Within DFT (r2SCAN), SnIrSe (P2₁/c) is found to have a max. principal κL (300 K, BTE, r2SCAN) of 14.19 W/(m·K).